Calculated properties

compound & case & theory & remark & result \\
\hline
W(110) (clean surface) & reaction Mo(PhEt)2 → C16H19Mo* + H* (by C-H scission; Mo(PhEt)2 = bis(ethylbenzene)molybdenum) at a full inhibitor layer of pyridine (bound by pyridine → C5H4N* + ½ H2; 4.7 per nm²), supercell area 1.48 nm², p$_{gas}$ = 10 Pa & transition-state theory on r2SCAN+rVV10 & not checked against measurements; a structure isn't fully relaxed; the inhibitors move aside, over an unknown barrier; with estimated vibrations & log10 of the reaction probability per collision (250 °C) -16.7 \\
Ru(0001) (clean surface) & reaction Ru(dmbd)(CO)3 → Ru(dmbd)(CO)2* + CO* (Ru(dmbd)(CO)3 = tricarbonyl(2,3-dimethylbutadiene)ruthenium), supercell area 1.01 nm², p$_{gas}$ = 10 Pa & transition-state theory on r2SCAN+rVV10 & this method missed its lab check on sticking probabilities; an upper limit; no saddle was found & log10 of the reaction probability per collision (250 °C) 0.0 \\
pristine TiN(100) & reaction [C5H4N]* + Ru(PhEt)(Et-chd) → [C5H4N]Ru(PhEt)* + Et-chd (Ru(PhEt)(Et-chd) = (1-ethyl-1,4-cyclohexadiene)(ethylbenzene)ruthenium) at a full inhibitor layer of pyridine (bound by pyridine → C5H4N* + ½ H2; 4.5 per nm²), supercell area 1.78 nm², p$_{gas}$ = 10 Pa & transition-state theory on r2SCAN+rVV10 & not checked against measurements; from a constrained structure, not a true saddle; with estimated vibrations & log10 of the reaction probability per collision (250 °C) -59.1 \\
gas-phase reaction CoCp(CO) + Si(NH2)4 → CoH(NHSi(NH2)3)Cp(CO) & second reactant: a molecular model of an amino group; surface modeled: silicon nitride & transition-state theory with Eckart tunneling on ωB97M-V//ωB97X-D3(BJ) & not checked against measurements; needs a change of spin, so may be far slower & log10 of the reaction probability per collision (100 °C, singlet path, high-pressure limit) -19.7; log10 of the reaction probability per collision (200 °C, singlet path, high-pressure limit) -17.0; log10 of the reaction probability per collision (300 °C, singlet path, high-pressure limit) -15.2; log10 of the reaction probability per collision (400 °C, singlet path, high-pressure limit) -13.9 \\
the gas-phase reaction H2O + cyclo[OSiH2OSiH2OSiH2OSiH2] → HOSiH2OSiH2OSiH2OSiH2OH & second reactant: a molecular model of a siloxane ring of four Si; surface modeled: silica & transition-state theory with Eckart tunneling on ωB97M-V//ωB97X-D3(BJ) & not checked against measurements & log10 of the reaction probability per collision (100 °C, high-pressure limit) -19.4; log10 of the reaction probability per collision (200 °C, high-pressure limit) -16.2; log10 of the reaction probability per collision (300 °C, high-pressure limit) -14.1; log10 of the reaction probability per collision (400 °C, high-pressure limit) -12.6 \\
β-Si$_3$N$_4$(0001) with 6.0 × 10¹⁴ cm⁻² OH and 6.0 × 10¹⁴ cm⁻² NH & reaction O-H* + MoCl5 → O-MoCl4* + HCl, supercell area 1.50 nm², p$_{gas}$ = 10 Pa & transition-state theory on rev-vdW-DF2//r2SCAN+rVV10 & this method missed its lab check on sticking probabilities; a higher saddle may lie on the way; the slab has a lower form & log10 of the reaction probability per collision (250 °C) -6.5 \\
bare Mo(110) & reaction Mo(C6H6)2 → C12H11Mo* + H* (by C-H scission) at a full inhibitor layer of butanethiol (bound by BuSH → C4H9S* + ½ H2; 5.9 per nm²), 1.54 nm² cell, gas at 10 Pa & transition-state theory on optB88-vdW//r2SCAN+rVV10 & not checked against measurements; a structure isn't fully relaxed; from a constrained structure, not a true saddle; the inhibitors move aside, over an unknown barrier; with estimated vibrations & log10 of the reaction probability per collision (250 °C) -66.6 \\
hydroxylated m-ZrO$_2$(-111), bridging OH coverage 4.5 nm⁻² & reaction [C2H5O]* + MoO2Cl2 → Cl* + [C2H5O]MoO2Cl at a full inhibitor layer of ethanol (bound by EtOH + OH* → C2H5O* + H2O; 4.5 per nm²), supercell area 1.33 nm², p$_{gas}$ = 10 Pa & transition-state theory on ωB97M-V//r2SCAN+rVV10 & not checked against measurements; no saddle was found; the products lie above the transition state; with estimated vibrations & log10 of the reaction probability per collision (400 °C) 0.0 \\